Formula; Symmetry; Case; Functional; Result
CuIn5S8 thiospinel; -; -; HSEsol; formation energy from the elements -0.69 eV atom⁻¹
FeB2; Pnma, No. 62; element: Fe; DFT-r2SCAN; "maximum isomer shift difference Δδ between ⁵⁷Fe sites 0.00 mm/s; line separation of the ⁵⁷Fe quadrupole doublet 0.29 mm/s"
In3Te4; R-3m; -; DFT-r2SCAN; "intermediate-to-maximum principal plasma frequency ratio 1; integrated solar absorptance A_sol of an optically flat surface 54 %; light transmittance τ_v of a layer of thickness 10 nm under daylight illumination 26 %; −ε′/ε″ (633 nm) 0.00; power reflection coefficient at 633 nm 45 %; polarised reflectance contrast ΔR at 633 nm 1 points"
MgB2O4; C2/c, No. 15; -; HSE06 with independent particles; "V_d (HSE06 bands) 109.9; ε_∞ (HSE06-IPA) 2.73; HSE06 absorption coefficient at 193 nm 0 per μm"
BaAgGa6; P4/mmm, No. 123; -; linear response in r2SCAN; λ 0.56
LaPtIn(20-21); P-62m, No. 189; -; DFT-r2SCAN; surface energy 1.03 J/m²
LiGaS2; Pna21, No. 33; -; at 0 K, r2SCAN; "maximum r_ij^S 1.39 pm/V; maximum ratio of clamped n³r to the dielectric constant in the field direction 1.82 pm/V; clamped n³r along the optimal direction 13.7 pm/V"
YNi3Si2(100); C2/m, No. 12; -; DFT-r2SCAN; surface energy 1.79 J/m²